K on Si's site in 3C-SiC (F-43m) (charge +1, 2 unpaired electrons, no free-carrier scattering) was studied in PBEsol (partly with r2SCAN force constants) + T-matrix and Boltzmann transport (remark: the same calculation in r2SCAN missed its lab check on dopants that give free carriers; the defect's scattering is probably a little low; leaves out scattering by the defect's spin or reorientation; may not be converged in the phonon mesh), where its 300 K lattice thermal conductivity at a defect density of 1E17 cm-3 equals 479 W m⁻¹ K⁻¹, its κL at room temperature with 1 × 10¹⁸ defects/cm³ equals 451 W m⁻¹ K⁻¹, its lattice heat conductivity for 1 × 10¹⁹ defects per cubic centimeter at room temperature equals 345 W m⁻¹ K⁻¹ and its κph (T = 300 K, N_def = 1 × 10²⁰ cm⁻³) equals 171 W m⁻¹ K⁻¹.